First-principles data

We ran PBE0-D3(BJ)//ωB97X-D3(BJ) on the gas-phase ligand-exchange reaction InCl3 + BBr3 → InBrCl2 + BBr2Cl (remark: not checked against measurements) and found that its transition-state enthalpy at 298 K (relative to the separated reactants, singlet path, step 2 of 2) is -40.3 kJ/mol.
We ran r2SCAN-D4//ωB97X-D3(BJ) on the gas-phase protolysis MoCp2Cl2 + N2H4 → Mo(NH2NH)Cp2Cl + HCl (remark: the same calculation in ωB97M-V missed its lab check on activation energies) and found that its transition-state enthalpy at 298 K (relative to the separated reactants, singlet path, step 2 of 2) is 31.0 kJ/mol.
When Pt(CH3)2(cod) + SiHCl3 → Pt(SiCl3)(CH3)(cod) + CH4 (silylation, gas phase) (cod: 1,5-cyclooctadiene) is calculated with r2SCAN-D4//ωB97X-D3(BJ) (remark: not checked against measurements), the transition-state enthalpy at 298 K (relative to the separated reactants, singlet path, step 2 of 2) is 34.0 kJ/mol.
We ran PW6B95-D3(BJ)//ωB97X-D3(BJ) on the gas-phase ligand exchange Ir(EtCp)(CO)2 + Al(CH3)3 → Ir(CH3)(CO)2 + Al(EtCp)(CH3)2 (remark: not checked against measurements) and found that its transition-state enthalpy at 298 K (relative to the separated reactants, singlet path, step 1 of 2) is 96.0 kJ/mol.
We ran PBE0-D3(BJ)//ωB97X-D3(BJ) on the gas-phase oxygen transfer Ir(hfac)(CO)2 + N2O → IrO(hfac)(CO)2 + N2 (hfac: hexafluoroacetylacetonate) (remark: the same calculation in ωB97M-V missed its lab check on activation energies; a far lower saddle may exist) and found that its transition-state enthalpy at 298 K (relative to the separated reactants, singlet path, step 2 of 2) is 194.7 kJ/mol.
When the gas-phase protolysis Pt(MeCp)(CH3)2Cl + HCl → Pt(MeCp)(CH3)Cl2 + CH4 is calculated with ωB97M-V//ωB97X-D3(BJ) (remark: this method missed its lab check on activation energies), the transition-state enthalpy at 298 K (relative to the separated reactants, singlet path, step 1 of 2) is 123.3 kJ/mol.
We ran PW6B95-D3(BJ)//ωB97X-D3(BJ) on the gas-phase ligand exchange Sc(MeCp)3 + AlCl3 → Sc(MeCp)2Cl + Al(MeCp)Cl2 (remark: not checked against measurements) and found that its transition-state enthalpy at 298 K (relative to the separated reactants, singlet path, step 1 of 2) is -77.1 kJ/mol.
We ran ωB97M-V//ωB97X-D3(BJ) on the gas-phase silylation IrCl(CO)3 + SiH2Cl2 → Ir(SiHCl2)(CO)3 + HCl (remark: not checked against measurements) and found that its transition-state enthalpy at 298 K (relative to the separated reactants, singlet path, step 2 of 2) is 45.0 kJ/mol.
When the gas-phase ligand exchange PtF6 + In(CH3)3 → Pt(CH3)F5 + In(CH3)2F is calculated with PW6B95-D3(BJ)//ωB97X-D3(BJ) (remark: not checked against measurements; one step's saddle wasn't found in DFT; strong spin-orbit coupling is left out), the transition-state enthalpy at 298 K (relative to the separated reactants, triplet path, step 2 of 2) is -346.4 kJ/mol.